Computed values

NTa [No. 187], (10-10) cleavage with Pd replacing Ta atoms at the fracture plane, WC-type structure, 2.95 Pd per nm² or 1 per 4 primitive surface cells, neutral cell, cleaved between planes 1.70 Å apart, N-terminated on one side and Ta-terminated on the other by r2SCAN (remark: r2SCAN probably overstates the clean faces' magnetism) => unrelaxed separation energy at an opening displacement of 2.2 Å 4.562 J m-2, unrelaxed cleavage energy at full separation 4.795 J m-2
monoclinic HfO2 [P21/c], Sr on Hf's site next to a vacancy of O, on the O site with 3 Hf neighbours at a mean 2.08 Å, net spin 0 μB at charge 0 and 1 μB at charge -1 by r2SCAN (remark: such values missed their lab check) => relaxation energy in charge state 0, from the equilibrium geometry of charge state -1 1.25 eV, SHR in charge state 0, from the geometry of charge state -1 41, effective phonon frequency ħΩ for charge state 0 in the 0/-1 configuration coordinate diagram 25 meV, relaxation energy in charge state -1, from the equilibrium geometry of charge state 0 1.25 eV, SHR in charge state -1, from the geometry of charge state 0 39, effective phonon frequency ħΩ for charge state -1 in the 0/-1 configuration coordinate diagram 27 meV
(CH3)3SiH on the clean Cu(100) surface, undissociated, 0.99 molecules/nm² by r²SCAN+rVV10 => substrate deformation energy E_def,sub 0.02 eV, adsorbate distortion energy 0.06 eV, interaction energy of the deformed adsorbate and surface -0.84 eV, non-local van der Waals contribution to the adsorption energy -0.36 eV
O atom migration along the coincidence-matched Rh(111)/TiN(111) heterointerface with N-terminated TiN, periodic interface cell with 16:13 surface cells, 13.9° between the lattices, TiN strain -0.4% × -0.4% by r2SCAN (remark: this method missed its lab check; an idealized interface; metastable, as the host can rebuild around the defect) => activation energy for diffusion along [-101] (including any defect formation energy) 1.86 eV, activation energy for diffusion along [1-21] (including any defect formation energy) 1.86 eV, activation energy difference relative to bulk diffusion, along the easiest direction 0.33 eV, activation energy in the easiest direction minus the bulk value, plus the segregation energy -0.88 eV
Y_1 on Au(100) by transition-state theory on RPBE with r²SCAN+rVV10's prefactor (remark: the same calculation in r2SCAN+rVV10 missed its lab check on barriers; the adatom is metastable, as it's lower once it enters or rearranges the surface) => Γ_hop per path in the easiest direction at 25 °C 5.1 s⁻¹, Γ_hop per path in the easiest direction at 100 °C 1200 s⁻¹, Γ_hop per path in the easiest direction at 250 °C 560000 s⁻¹, Γ_hop per path in the easiest direction at 400 °C 1.7e+07 s⁻¹
SiH₃N(CH₃)₂_ad → N(CH₃)₂_ad + SiH₃_ad on Cl-precovered NiSi₂(111) (Si-term., 8.7 Cl_ad/nm²), A = 1.15 nm² by RPBE//rev-vdW-DF2 (remark: the surface itself rearranges; the reactant is unbound in this method, so this means little) => activation energy (Ea) relative to the adsorbed reactant state 4.59 eV
reaction Ru(C2H5)Cp(CO)2* → Ru(CH3CH)Cp(CO)2* + H* on Ru(10-15) precovered with 8.9 O per nm², A = 1.69 nm² by r²SCAN+rVV10//rev-vdW-DF2 (remark: the same calculation in rev-vdW-DF2 missed its lab check on clean surfaces' barriers; the layer rearranges into a higher form than its reference, and a lower one may exist; the layer has a lower arrangement that the search missed; the search may have missed a lower arrangement of the layer) => activation energy (Ea) relative to the adsorbed reactant state 0.93 eV
h-BN, C(B)–V(N) complex, at the measured lattice, charge 0, atom: N with 1 C at 1.38 Å and 2 B at 1.46 to 1.47 Å, 1.4 Å from the defect by r²SCAN ΔSCF (remark: such values missed their lab check) => ΔBE(N 1s) vs. defect-free bulk 0.70 eV, initial-state N 1s binding-energy shift with respect to the pristine crystal 0.95 eV, final-state term of the N 1s CLS (referenced to the defect-free bulk) -0.25 eV
cubic AsGa, Be(Ga)–N(As) complex, charge -1, C3v symmetry, local vibrational mode: the 4th highest of 4, 2-fold degenerate by r2SCAN => harmonic ¹⁴N → ¹⁵N isotope shift for the defect N atom -2.5 1/cm
aqueous conversion of [Cd(C2H4NO2)2(H2O)2] (distorted octahedral, singlet, ligand bound by 2 amine N and 2 carboxyl O) to [Cd(C2H4NO2)2] (tetrahedral, singlet, ligand bound by 2 amine N and 2 carboxyl O), balanced by liquid water; ligand, in any protonation state: glycinate by LC-ωPBE-D3(BJ)/SMD//B3LYP-D4 with no outer waters (remark: not checked against measurements) => change in standard Gibbs free energy at 25 °C 0.2 kJ mol⁻¹
hydrogenated silicon-rich silicon nitride (SRN, a-SiN:H, H atomic fraction 13%) represented by Si₅₂N₅₆H₁₆, reaction Si-Si + HCl → Si-Cl + H-Si of one molecule with one Si-Si bond, at one representative 2.28 Å bond, attacked Si coordinated to 2 N and 2 Si, leaving Si coordinated to 2 N and 2 Si at 86°, 102° and 119° to that bond by r²SCAN+rVV10 (remark: the glass is a bond-switching model; other bonds change too; the attacked bond doesn't fully break) => ZPE correction to ΔE_rxn (relative to the separated gas molecule and glass) 0.08 eV
HfSiO4 [I41/amd], Mn on Hf's site, charge -1, spin 2, about C2v symmetry, nucleus: O with 1 Si at 1.64 Å, 1 Mn at 1.97 Å and 1 Hf at 2.28 Å, 1.97 Å from the atom with the most spin, mean of 2 alike by HSE06 => Fermi contact hyperfine coupling a_iso of ¹⁷O 4.22 MHz, electron–nuclear dipolar coupling constant T for ¹⁷O (A∥ = A_iso + 2T) 1.32 MHz, site spin magnetisation (Voronoi-cell integration) -0.009 electrons, s contribution to the site's PAW-sphere spin magnetisation -0.003 electrons, p-projected spin magnetization within the atom's PAW sphere -0.021 electrons
reaction SiH₃Cl* → SiH₃* + Cl* on Si-terminated tetragonal WSi₂(112) precovered with 4.8 CH₃ per nm², A = 1.24 nm² by rev-vdW-DF2 (remark: this method missed its lab check on clean surfaces' barriers; the barrier may be too high, as the path starts above the reactants' lowest state; the surface itself rearranges; the layer rearranges into a higher form than its reference, and a lower one may exist; DFT didn't follow the whole path; it binds differently on the clean surface) => transition-state energy relative to that on the clean surface, both referenced to the gas phase 1.40 eV
wet-etch step in which aqueous HF₂⁻ breaks the Ge-Si bond of the SiGe cluster model Ge(OH)F₂-SiH₃, extra explicit waters: 3, etchant: 1 M, mechanism: associative by ωB97M-V/SMD//B3LYP-D4 (remark: this method missed its lab check) => free energy of the pre-reaction complex with respect to the isolated reactants at 25 °C 17.4 kJ mol⁻¹, relative free energy ΔG of the adduct IM1 at 25 °C (separated reactants taken as zero) -2.3 kJ mol⁻¹, Gibbs free energy change from the separated reactants to the second intermediate, an adduct, at 25 °C 35.1 kJ mol⁻¹, ΔG(TS3, Ge–Si cleavage + H transfer) vs. separated reactants at 25 °C 147.1 kJ mol⁻¹, free energy of the product complex with respect to the isolated reactants at 25 °C -32.1 kJ mol⁻¹
an N vacancy with added Cl near the interface of Si3N4 on Si(001), 0.1 Å into the Si from interface 1 by r2SCAN (remark: one site in one model; the defect moves or rebonds away from this site; includes a wider rearrangement of the stack; not checked against measurements) => energy gain on capture of a free Cl atom (positive if bound) without change of the charge state 0 3.84 eV, energy required to remove Cl as a free atom with EF at the top of the Si valence band 3.74 eV, Cl detachment energy to a free atom (electron chemical potential at Si midgap, positive if bound) 3.84 eV, chlorine binding energy referenced to the free atom for a Fermi level at the silicon conduction band edge (positive when bound) 3.64 eV
5-atom Re cluster on clean beta-phase Si₃N₄(0001), lowest-energy structure found, unreacted with the surface by rev-vdW-DF2 (remark: the same calculation in r2SCAN+rVV10 missed its lab check; the surface is metastable, as it has a lower form; the flat form isn't level) => binding energy per atom relative to isolated adatoms (positive = bound) 0.65 eV, adatom detachment energy (one atom, final state an isolated adatom) -0.13 eV, energy per metal atom referenced to the bulk phase of the metal 1.74 eV, mean adsorption energy per atom relative to free atoms (positive = exothermic) 6.34 eV
amorphous SiO2 with 4.1 OH per nm², reaction O-H* + O-Pd(hfac)* → (O)2Pd* + Hhfac (later ligand exchange; following O-H* + Pd(hfac)2 → O-Pd(hfac)* + Hhfac; the grafted Pd is bonded to one O and one OH of the surface), 1.45 nm² cell by RPBE//r²SCAN+rVV10 (remark: r2SCAN+rVV10 missed its lab check on barriers; may be largely strain; one patch of a glass that a learned potential made; the path ends above the lowest product, and the step's own rise may be far lower) => largest energy rise from any state to any later state along the reaction coordinate, including product desorption 2.09 eV
MgO [No. 225], N(O)–Ti(Mg) complex, charge -1, spin 1, about C2 symmetry, nucleus: Ti with 1 N at 2.08 Å and 5 O at 2.19 to 2.20 Å, part of the defect and with the most spin by r²SCAN on HSE06 geometries (remark: not checked against measurements) => nuclear quadrupole coupling constant CQ of ⁴⁷Ti 33.1 MHz
wurtzite GaN, B(N) center, q = -1, 1 unpaired spin, defect density 1e20 cm⁻³, without phonon-carrier scattering by PBEsol (partly with r²SCAN force constants) + T-matrix and Boltzmann transport (remark: the same calculation in r2SCAN missed its lab check on dopants that give free carriers; the defect's scattering is probably a little low; leaves out scattering by the defect's spin or reorientation; the change in the bonds probably reaches beyond the atoms calculated; from a small supercell, whose images affect the defect strongly) => 300 K lattice thermal conductivity k⊥c 96.9 W/mK, lattice thermal conductivity along the c axis at 300 K 98.5 W/mK
amorphous In-Zn-O with In:Zn = 1:3, O atom (bonded to 4 Zn; 3.44 Å from the defect) at an O vacancy (charge +2; the missing O was bonded to 1 In and 3 Zn; nearest metals Zn at 2.1 Å, Zn at 2.1 Å, In at 2.5 Å, Zn at 2.8 Å and In at 3.3 Å) by r2SCAN (remark: not checked against measurements; a learned potential made the glass; without the cell's charged background, about 0.2 eV higher per unit of positive charge; with the core hole its sign may differ) => initial-state O 1s core-level binding energy shift relative to the O average in the defect-free film 0.23 eV, ΔEB(O 1s, initial state) with respect to the same site in the defect-free cell 0.12 eV
amorphous 10:1:1 indium-gallium-zinc oxide, Ga atom (neighbours O at 1.80, 1.82, 1.87 and 1.87 Å; nearest metal Zn at 3.03 Å), undefected host, quenched structure no. 6 by HSE06 ΔSCF on r²SCAN geometries (remark: not checked against measurements; a learned potential made the glass) => Ga 2p core-level shift (CLS) from the mean Ga binding energy in the pristine film -0.23 eV
amorphous In-Ga-O with In:Ga = 1:1, O atom (neighbours Ga at 1.87 Å (which has 4 O), Ga at 1.92 Å (5 O), Ga at 2.01 Å (5 O)), undefected host, quenched structure no. 7 by r2SCAN (remark: not checked against measurements; a learned potential made the glass) => initial-state O 1s core-level binding energy shift relative to the O average in the defect-free film 0.34 eV
AlSb [F-43m], Hf on Al's site, charge +1, no free-carrier scattering, 1e20 defects/cm³ by PBEsol (partly with r²SCAN force constants) + T-matrix and Boltzmann transport (remark: the same calculation in r2SCAN missed its lab check on dopants that give free carriers; the defect's scattering is probably a little low) => lattice thermal conductivity (T = 300 K, boundary mean free path Λb = 20 nm) 3.42 W/mK, lattice thermal conductivity (T = 300 K, boundary mean free path Λb = 100 nm) 6.16 W/mK, lattice thermal conductivity (T = 300 K, boundary mean free path Λb = 1000 nm) 9.76 W/mK
thermal ALD of CuAl2 on Al-terminated θ-CuAl2(001) from Cu(hfac)(vtms), then Al(CH3CH(CH2)CH3)3, doses: 10 Pa for 2 s then 100 Pa for 10 s, with 5 s purges, hfac: hexafluoroacetylacetonate, vtms: vinyltrimethylsilane, SiC5H12 by a mean-field microkinetic model on r²SCAN+rVV10//rev-vdW-DF2 (worse than guessing on published processes) (remark: this model missed its lab check; the model has no sink for the precursor's carbon, so any that stays limits growth; saturation is unsure, as dense layers rebuild the surface; no growth of CuAl2, with solid C favoured; that may be false, as this functional puts deposition too far uphill; the co-reactant alone keeps depositing its own metal) => net growth per cycle (GPC) of Al at 300 °C 0.00 atoms/nm², net growth per cycle (GPC) of Cu at 300 °C 0.00 atoms/nm²